DFT results

Task: estimate the harmonic transition-state theory on r2SCAN+rVV10//rev-vdW-DF2 result for the elementary step MoO$_2$Cl$_2$* → MoOCl$_2$* + O* on Cl-covered Mo(110) with 5.3 preadsorbed Cl atoms per nm² (in-plane cell area 1.12 nm²) (remark: the same calculation in rev-vdW-DF2 missed its lab check on clean surfaces' barriers; the layer rearranges into a higher form than its reference, and a lower one may exist; an adsorbed state may be short-lived; it may split as it lands; may be too fast, as any rise to the separated fragments isn't counted).
Answer: log10 k$_{fwd}$ (s⁻¹) at 200 °C 10.3, log10 k$_{fwd}$ (s⁻¹) at 300 °C 10.7 and log10 k$_{fwd}$ (s⁻¹) at 400 °C 11.0

Q: What does harmonic transition-state theory on rev-vdW-DF2 give for the reaction Ru(C2H5)Cp(CO)2* → Ru(cyclo[CCHCHCHCH])(C2H5)(CO)2* + H* on Ru(0001) precovered with 1.9 (Cp) per nm² (in-plane cell area 1.59 nm²) (remark: this method missed its lab check on clean surfaces' barriers; may be too fast, as any rise to the separated fragments isn't counted)?
A: The log10 k$_{fwd}$ (s⁻¹) at 200 °C is 11.5, the log10 k$_{fwd}$ (s⁻¹) at 300 °C is 11.7, the log10 k$_{fwd}$ (s⁻¹) at 400 °C is 11.8 and the log10 γ (reaction probability per gas-phase collision with the surface, no blocking by the layer, 300 °C) is 0.0.